With r2SCAN, we obtain for Nb on Y's site in rhombohedral YOF (space group R-3m) (remark: this charge state isn't settled) a Bader charge of the Nb atom in charge state -2 of 1.15 e and a Bader charge of the Nb atom in charge state -3 of 0.91 e.
Calculations on Nb on the Sc site in ScAl7N8 (space group Cm) (ordered phase of the alloy) with r2SCAN yield a Bader charge of the Nb atom in charge state +2 of 2.41 e, a Bader charge of the Nb atom in charge state +1 of 2.09 e, a Bader charge of the Nb atom in charge state 0 of 1.73 e and a Bader charge of the Nb atom in charge state -1 of 1.28 e.